Computed values

NaLiRuO3 [C2/m] by r²SCAN -> ΔH_f -1.62 eV atom⁻¹
BaLa₈Co₄ [I4/m] by r²SCAN -> ΔH_f 0.03 eV atom⁻¹
Tl₂PaSb₂Se₆ [C2/m] by r2SCAN+rVV10 -> ΔH_f -0.70 eV atom⁻¹
Sc₆AsTe₃Se₂ [C2/m] by r²SCAN -> ΔH_f -1.55 eV atom⁻¹
La₃P [Pnma] by r2SCAN+rVV10 -> ΔH_f -0.88 eV atom⁻¹
Bi(BF4)3 [P63/m] by r²SCAN -> ΔH_f -2.93 eV atom⁻¹
RbSO₂Br [Pmmn] by r2SCAN+rVV10 -> ΔH_f -1.49 eV atom⁻¹
PaCl₄F [I4/m] by r2SCAN+rVV10 -> ΔH_f -2.51 eV atom⁻¹
Na₂CrCl₂F₂ [P-1] by r2SCAN+U -> ΔH_f -2.34 eV atom⁻¹
NiIrSb₆ [C2/m] by r2SCAN+rVV10 -> ΔH_f -0.23 eV atom⁻¹
WMoBe₄ [P-3m1] by r²SCAN -> ΔH_f -0.33 eV atom⁻¹
Ti4InSiC2 [P-6m2] by r²SCAN -> ΔH_f -0.82 eV atom⁻¹
LiSb₂F₇ [Pnma] by r2SCAN+rVV10 -> ΔH_f -2.66 eV atom⁻¹
RbGe3P3 [Pmc21] by r2SCAN+rVV10 -> ΔH_f -0.24 eV atom⁻¹
ScHf₂Co₃ [P-3m1] by r²SCAN -> ΔH_f -0.40 eV atom⁻¹
Cs₂KSb [P6₃/mmc] by r2SCAN+rVV10 -> ΔH_f -0.57 eV atom⁻¹
Rb₃HgMn₂Br₉ [P-3m1] by r2SCAN+U+rVV10 -> ΔH_f -1.40 eV atom⁻¹
CaNiCu [Cm] by r²SCAN -> ΔH_f -0.08 eV atom⁻¹
CrAl₁₀ [Fd-3m] by r²SCAN -> ΔH_f -0.02 eV atom⁻¹
Y₂PtAgAl₄ [Amm2] by r²SCAN -> ΔH_f -0.75 eV atom⁻¹
Ru₃AlGe₂ [P4/mmm] by r²SCAN -> ΔH_f -0.42 eV atom⁻¹
YHf₃Rh₄ [R-3m] by r²SCAN -> ΔH_f -0.90 eV atom⁻¹
Np₂CmO₆ [C2] by r2SCAN+U -> ΔH_f -3.53 eV atom⁻¹
InSi₂₃ [Pm-3n] by r²SCAN -> ΔH_f 0.12 eV atom⁻¹